First-principles data

We ran r²SCAN on PuPaO₆ (I4/m) and found that its formation enthalpy is -2.9 eV/atom. We ran r²SCAN on Ba3OsO7 (P4/mbm) and found that its formation enthalpy is -2.2 eV/atom. When Cr₃Mo₄ (I4/mmm) is calculated with r²SCAN, the formation enthalpy is 0.1 eV/atom. We ran r2SCAN+U on attakolite (CaMnAl₄SiO₂₀P₃H₅) and found that its formation enthalpy is -2.6 eV/atom. When Zn₂CoZr (Pmmn) is calculated with r²SCAN, the formation enthalpy is -0.2 eV/atom. When Bi₂Y₃Se (P3̄m1) is calculated with r2SCAN+rVV10, the formation enthalpy is -1.4 eV/atom. We ran r²SCAN on ZrPd3Zn2 (P4/mmm) and found that its formation enthalpy is -0.6 eV/atom. When Np₂ScRb₃S₆ (C2/m) is calculated with r2SCAN+rVV10, the formation enthalpy is -1.9 eV/atom. We ran r²SCAN on AuPt₂Sr₂ (C2/c) and found that its formation enthalpy is -0.9 eV/atom. When Fe2Pt (Immm) is calculated with r²SCAN, the formation enthalpy is -0.2 eV/atom. We ran r²SCAN on Cd₃As₂O₈ (P2₁/c) and found that its formation enthalpy is -1.4 eV/atom. In the lab, Cd3As2O8 (phase not stated) shows a formation enthalpy of -1934.3 kJ/mol (298.15 K). When Ni₂Nb₂GeSi (Pmc2₁) is calculated with r²SCAN, the formation enthalpy is -0.6 eV/atom. When PuBiCl₆ (R3̄) is calculated with r2SCAN+rVV10, the formation enthalpy is -1.8 eV/atom. When CoCuSe₆ (P1̄) is calculated with r²SCAN, the formation enthalpy is -0.1 eV/atom. When C₁₂H₃₂Se₂Si₄ (P1̄) is calculated with r2SCAN+rVV10, the formation enthalpy is -0.2 eV/atom. We ran r2SCAN+U on SrFe2AmO6 (Pmn21) and found that its formation enthalpy is -2.4 eV/atom. We ran r²SCAN on NiZr₆S₂ (P6̄2m) and found that its formation enthalpy is -0.9 eV/atom. We ran r²SCAN on Zn₃Au₄ (Im3̄m) and found that its formation enthalpy is -0.2 eV/atom. We ran r2SCAN+rVV10 on RbLiCd2Cl6 (C2/c) and found that its formation enthalpy is -1.7 eV/atom. When Ca8In2Bi (Immm) is calculated with r²SCAN, the formation enthalpy is -0.4 eV/atom. We ran r²SCAN on Ir₂FeZr₃ (Cmmm) and found that its formation enthalpy is -0.7 eV/atom. We ran r²SCAN on BaZnOSe (P63mc) and found that its formation enthalpy is -2.0 eV/atom. We ran r2SCAN+rVV10 on ThSrLi₂Se₄ (P2/m) and found that its formation enthalpy is -1.8 eV/atom. We ran r²SCAN on KAgF4 (I4/mcm) and found that its formation enthalpy is -1.9 eV/atom.